C (Fd-3m), As on C's site next to interstitial C, charge +2, spin 1/2, about Cs symmetry, nucleus: C with 4 C at 1.52 to 1.55 Å, 2.29 Å from the atom with the most spin, mean of 2 alike / HSE06 / isotropic ¹³C hyperfine coupling constant: 30.8 MHz / dipolar part of the ¹³C hyperfine interaction, (A∥ − A_iso)/2: 5.10 MHz / net unpaired spin inside the atomic Voronoi polyhedron: 0.037 electrons / l = 0 projected spin population in the atom's PAW sphere: 0.005 electrons / site-projected net spin of p character (PAW sphere): 0.024 electrons
4H-SiC (P63mc), interstitial Mo, 4H polytype, charge +2, spin 1, about Cs symmetry, nucleus: C with 4 Si at 1.85 to 2.04 Å and 1 Mo at 2.17 Å, 2.17 Å from the atom with the most spin, mean of 2 alike / HSE06 (remark: the ground state is unsure) / isotropic ¹³C hyperfine coupling constant: 0.56 MHz / dipolar part of the ¹³C hyperfine interaction, (A∥ − A_iso)/2: 4.51 MHz / net unpaired spin inside the atomic Voronoi polyhedron: 0.105 electrons / l = 0 projected spin population in the atom's PAW sphere: 0.002 electrons / site-projected net spin of p character (PAW sphere): 0.049 electrons